## SiClOC(CH3)(CHC(CH3)(O)) adsorbed on Sc/Si-terminated ScSi(010) (axes c < a < b)
rev-vdW-DF2 results
remark: the program warned about an electronic state
shortest interfacial C–Sc bond, adsorbate C to surface Sc: 2.44 Å
shortest interfacial O–Sc bond, adsorbate O to surface Sc: 2.01 Å
minimum Si-Si bond length between adsorbate and surface: 2.49 Å
shortest interfacial Si–Sc bond, adsorbate Si to surface Sc: 2.60 Å
shortest interfacial Cl–Sc bond, adsorbate Cl to surface Sc: 2.59 Å
r_max(C–C), adsorbate-internal bonds: 1.52 Å